Simulation summary

When the reaction of adsorbed TiCl₄ with adsorbed AlI₂ to give adsorbed AlClI₂ and adsorbed TiCl₃ on Al-terminated γ-TiAl(110) is calculated with rev-vdW-DF2 (remark: further bonds break past the saddle), the Ti-Cl distance in the transition state (breaking bond) is 3.90 Å, the Cl-Al distance in the transition state (forming bond) is 2.22 Å, the magnitude of the transition state's imaginary frequency (rigid slab) is 15 cm-1, the net Bader charge on the adsorbate in the transition state is -2.19 e and the zero-point correction to the forward barrier is -0.02 eV.